1. a-Al2O3 (7.2 F/nm²), C atom (bonded to 2 F and C; C-F 1.30 Å, C-C 1.34 Å) of intact adsorbed hexafluorobutadiene, coverage = 0.90/nm2: r2SCAN+rVV10 (remark: one small patch, and a learned potential made the glass; the surface is metastable, as it has a lower form) vertical position with respect to the top non-H surface atom prior to adsorption 0.4 Å
2. bare MgO(100), C atom (bonded to 3 F and C; C-F 1.32 to 1.37 Å, C-C 1.54 Å) of intact adsorbed hexafluoroacetylacetone (enol), coverage 0.71 per nm²: r2SCAN+rVV10 (remark: at best metastable, as a reacted form is lower; a bond of the surface opens) vertical position with respect to the top non-H surface atom prior to adsorption 2.7 Å